Calculated properties

cluster of 5 Al atoms on Ru(0001), lowest-energy flat-lying configuration by r2SCAN+rVV10 => min. d(Al–Al), intracluster 2.73 Å, nearest-neighbor distance to a surface Ru atom 2.49 Å, sum of the Bader charges of the cluster atoms 5.44 e, sum of the Hirshfeld spin moments of the cluster atoms 0.0 μ_B, cluster/support interaction energy with the isolated cluster kept at its adsorbed geometry (positive for attraction) 14.73 eV